Simulation summary

Crystal & Space group & System & Functional & Result \\
\hline
Y$_2$VPO$_8$ & I-4m2 & - & DFT (r2SCAN) & mean atomic volume 12.7 Å3/atom \\
Ru-Ni-Mg-Ga compound RuNiMgGa & F-43m & - & HISS & bulk modulus B 168 GPa \\
Ga$_3$NAs$_2$ & P3m1 & - & DFT (LDA) & density of states within about 0.2 eV of the Fermi energy 0.098 states/eV per atom \\
vanadium indium fluoride (VInF$_3$) & Pm-3m & (111) biaxial strain, ε = -2% & PBE0 & mean atomic volume 14.6 Å3/atom \\
Zn-Au-Cu compound Zn$_4$AuCu & P4/mmm & - & DFT-PBEsol & lowest q = 0 optical phonon frequency ν$_{opt}$ (minus sign if imaginary) 73.81 1/cm \\
orthorhombic lanthanum lutetium oxide & - & - & hybrid DFT (HSE06) & lowest q = 0 optical phonon frequency ν$_{opt}$ (minus sign if imaginary) 74.48 1/cm \\
Hg$_2$Cd$_3$SSe$_4$ & Imm2 & - & PET-OMat-S (machine-learned potential) & ΔH$_f$ -0.45 eV per atom \\
scandium aluminum nitride (Sc$_6$AlN$_7$) & R-3 & - & EV93 & calculated band gap 0.39 eV \\